Within r²SCAN, the 99 O atoms in a-In–Ga–Zn–O with cation ratio In:Ga:Zn = 1:2:1 (melt-quench model no. 2, without defects) (remark: not checked against measurements; a learned potential made the glass) is found to have a standard deviation of the initial-state O 1s core-level shift across atoms of 0.33 eV, a lowest initial-state O 1s BE shift relative to the site average of -0.68 eV and an initial-state EB,max − ⟨EB⟩ for the O 1s level of these atoms of 0.82 eV.

Within r²SCAN, the 96 O atoms in amorphous phase of InGaZnO₄ (3 K/ps quench) (melt-quench model no. 5, without defects) (remark: not checked against measurements; a learned potential made the glass) is found to have a standard deviation of the initial-state O 1s core-level shift across atoms of 0.34 eV, a lowest initial-state O 1s BE shift relative to the site average of -0.87 eV and an initial-state EB,max − ⟨EB⟩ for the O 1s level of these atoms of 0.79 eV.

The 98 O atoms in a-In–Ga–Zn–O with cation ratio In:Ga:Zn = 3:1:1 (melt-quench model no. 1, without defects) was studied in r²SCAN (remark: not checked against measurements; a learned potential made the glass), where its standard deviation of the initial-state O 1s core-level shift across atoms equals 0.34 eV, its lowest initial-state O 1s BE shift relative to the site average equals -0.79 eV and its initial-state EB,max − ⟨EB⟩ for the O 1s level of these atoms equals 0.86 eV.

Within PBEsol on HSE06 geometries, the mean line of the regular O atoms inside the monoclinic ZrO2 in a stack of monoclinic ZrO2(001) on amorphous SiO2 (remark: one small model of the interface) is found to have a standard deviation of the initial-state O 1s core-level shift across atoms of 0.19 eV.

The 96 O atoms in amorphous gallium-zinc oxide (2:1 Ga:Zn) (melt-quench model no. 2, without defects) was studied in r²SCAN (remark: not checked against measurements; a learned potential made the glass), where its standard deviation of the initial-state O 1s core-level shift across atoms equals 0.43 eV, its lowest initial-state O 1s BE shift relative to the site average equals -1.23 eV and its initial-state EB,max − ⟨EB⟩ for the O 1s level of these atoms equals 0.93 eV.

The 102 O atoms in amorphous In-Ga-Zn oxide (In:Ga:Zn = 1:4:1) (defect-free, quenched sample 2) was studied in r²SCAN (remark: not checked against measurements; a learned potential made the glass), where its standard deviation of the initial-state O 1s core-level shift across atoms equals 0.39 eV, its lowest initial-state O 1s BE shift relative to the site average equals -0.94 eV and its initial-state EB,max − ⟨EB⟩ for the O 1s level of these atoms equals 1.29 eV.

The 96 O atoms in a-In–Ga–Zn–O with cation ratio In:Ga:Zn = 3:1:2 (melt-quench model no. 4, without defects) was studied in r²SCAN (remark: not checked against measurements; a learned potential made the glass), where its standard deviation of the initial-state O 1s core-level shift across atoms equals 0.36 eV, its lowest initial-state O 1s BE shift relative to the site average equals -0.93 eV and its initial-state EB,max − ⟨EB⟩ for the O 1s level of these atoms equals 1.11 eV.

The mean line of the regular O atoms inside the amorphous Al2O3 in a stack of amorphous Al2O3 on ZnO(11-20) was studied in PBEsol on HSE06 geometries (remark: one small model of the interface), where its standard deviation of the initial-state O 1s core-level shift across atoms equals 0.44 eV.

The 96 O atoms in a-In–Ga–Zn–O with cation ratio In:Ga:Zn = 1:3:2 (melt-quench model no. 5, without defects) was studied in r²SCAN (remark: not checked against measurements; a learned potential made the glass), where its standard deviation of the initial-state O 1s core-level shift across atoms equals 0.43 eV, its lowest initial-state O 1s BE shift relative to the site average equals -0.96 eV and its initial-state EB,max − ⟨EB⟩ for the O 1s level of these atoms equals 1.03 eV.

The mean line of the regular O atoms inside the amorphous HfO2 in a stack of HfO₂/InAs(001) stack (In-terminated substrate) was studied in PBEsol on HSE06 geometries (remark: one small model of the interface), where its standard deviation of the initial-state O 1s core-level shift across atoms equals 0.28 eV.

The 84 O atoms in amorphous gallium-zinc oxide (1:2 Ga:Zn) (melt-quench model no. 1, without defects) was studied in r²SCAN (remark: not checked against measurements; a learned potential made the glass), where its standard deviation of the initial-state O 1s core-level shift across atoms equals 0.40 eV, its lowest initial-state O 1s BE shift relative to the site average equals -0.92 eV and its initial-state EB,max − ⟨EB⟩ for the O 1s level of these atoms equals 1.04 eV.

The mean line of the regular O atoms inside the amorphous SiO2 in a stack of nitrided SiO₂ film on the polar 4H-SiC surfaces was studied in PBEsol on HSE06 geometries (remark: one small model of the interface), where its standard deviation of the initial-state O 1s core-level shift across atoms equals 0.13 eV.

Within r²SCAN, the 90 O atoms in amorphous In-Ga-Zn oxide (In:Ga:Zn = 5:1:6) (defect-free, quenched sample 1) (remark: not checked against measurements; a learned potential made the glass) is found to have a standard deviation of the initial-state O 1s core-level shift across atoms of 0.33 eV, a lowest initial-state O 1s BE shift relative to the site average of -0.67 eV and an initial-state EB,max − ⟨EB⟩ for the O 1s level of these atoms of 1.07 eV.

Within PBEsol on HSE06 geometries, the mean line of the regular O atoms inside the amorphous Si4O5N2 in a stack of Si₄O₅N₂ film on the Si(001) substrate (remark: one small model of the interface) is found to have a standard deviation of the initial-state O 1s core-level shift across atoms of 0.14 eV.

Within PBEsol on HSE06 geometries, the mean line of the regular O atoms inside the amorphous HfO2 in a stack of a-HfO₂/a-In₂O₃ stack (remark: one small model of the interface) is found to have a standard deviation of the initial-state O 1s core-level shift across atoms of 0.23 eV.

Within PBEsol on HSE06 geometries, the mean line of the regular O atoms inside the amorphous SiO2 in a stack of SiO2 on GaN(1-100) (remark: one small model of the interface) is found to have a standard deviation of the initial-state O 1s core-level shift across atoms of 0.16 eV.

Within PBEsol on HSE06 geometries, the mean line of the regular O atoms inside the amorphous SiO2 in a stack of SiO2 on Si(110) (remark: one small model of the interface) is found to have a standard deviation of the initial-state O 1s core-level shift across atoms of 0.11 eV.

The 81 O atoms in amorphous indium-zinc oxide (1:3 In:Zn) (melt-quench model no. 1, without defects) was studied in r²SCAN (remark: not checked against measurements; a learned potential made the glass), where its standard deviation of the initial-state O 1s core-level shift across atoms equals 0.26 eV, its lowest initial-state O 1s BE shift relative to the site average equals -0.76 eV and its initial-state EB,max − ⟨EB⟩ for the O 1s level of these atoms equals 0.66 eV.

The mean line of the regular O atoms inside the amorphous SiO2 in a stack of amorphous SiO2 on monolayer MoS2 was studied in PBEsol on HSE06+D3(BJ) geometries (remark: one small model of the interface), where its standard deviation of the initial-state O 1s core-level shift across atoms equals 0.13 eV.

The mean line of the regular O atoms inside the amorphous SiO2 in a stack of SiO₂/Si₀.₂₅Ge₀.₇₅(001) with the substrate at its relaxed lattice constant was studied in PBEsol on HSE06 geometries (remark: one small model of the interface; the alloy is an ordered stand-in), where its standard deviation of the initial-state O 1s core-level shift across atoms equals 0.12 eV.

Within PBEsol on HSE06 geometries, the mean line of the regular O atoms inside the amorphous In3GaZn2O8 in a stack of a-HfO₂/a-In₃GaZn₂O₈ stack (remark: one small model of the interface) is found to have a standard deviation of the initial-state O 1s core-level shift across atoms of 0.30 eV.